ωB97M-V//ωB97X-D3(BJ) predicts that gaseous InMe2(nBu) (name: butyldimethylindium) (remark: not checked against measurements) has a first vertical ionization energy of 8.56 eV, an adiabatic ionization potential of 7.49 eV, an EA_ad of 0.25 eV and an anion vertical detachment energy of 0.99 eV.
RPBE//rev-vdW-DF2 gives the reaction SiHCl3* → SiCl3* + H* on Si-terminated HfSi(210) (axes b < c < a) (remark: not checked against measurements) a reaction energy E_rxn, non-interacting separate adsorbates of -0.37 eV.
HSE06 on r2SCAN geometries predicts that an In atom (bonded to 6 O; 3.07 Å from the defect) at interstitial H (charge +1; as a hydroxyl; nearest metals In at 2.6 Å, Zn at 2.7 Å, In at 2.8 Å, Ga at 3.0 Å and In at 3.1 Å) in amorphous InGaZnO4 with a low mass density of 5.53 g cm⁻³ (remark: such values missed their lab check, which had only other elements; a learned potential made the glass) has a ¹¹⁵In NMR quadrupolar coupling parameter C_Q of -159 MHz.
DD-PBE0 on HSE06 geometries predicts that a substitutional N impurity in cubic diamond (carbon) (q = 0, S = 1/2, approximately C_3v symmetry) has a summed spin population Σρ(C) of 0.82 electrons and a summed spin population Σρ(N) of 0.18 electrons.